Simulation summary

trigonal Al₆CoNi₂ in P3̄1m / MEAM (force field) / shear modulus (VRH average): 40.03 GPa / Hill-averaged Young's modulus: 107.4 GPa / frequency of the highest optical mode at Γ in the computed cell: 381.0 cm⁻¹ / ΔH_mix relative to Al₂Ni (P3̄m1) and Al₂Co (P3̄m1): 21.52 meV per atom / Voigt-Reuss-Hill Poisson ratio ν_VRH: 0.342 / vL (polycrystal): 6.153 km s⁻¹
Re3Te2Se2Br in P-1 / PET-OMat-S+D3(BJ) (machine-learned potential) / shear modulus (VRH average): 16.60 GPa / Hill-averaged Young's modulus: 42.59 GPa
cubic ordered Sn₀.₁₂₅Si₀.₃₇₅Ge₀.₅ in P4̄3m / GGA-PBEsol / shear modulus (VRH average): 47.52 GPa / Hill-averaged Young's modulus: 117.1 GPa / ΔH_mix relative to SiGe (F4̄3m) and SnGe (F4̄3m): 34.21 meV per atom / Voigt-Reuss-Hill Poisson ratio ν_VRH: 0.232 / empirically estimated Vickers hardness: 7.175 GPa / vL (polycrystal): 5.531 km s⁻¹
monoclinic Ga₂Al₃B₃N₈ in Pm / PET-OMAD-S (machine-learned potential) / shear modulus (VRH average): 140.1 GPa / Hill-averaged Young's modulus: 350.7 GPa / Voigt-Reuss-Hill Poisson ratio ν_VRH: 0.252 / empirically estimated Vickers hardness: 21.15 GPa / vL (polycrystal): 9.929 km s⁻¹ / polycrystalline shear wave velocity: 5.718 km s⁻¹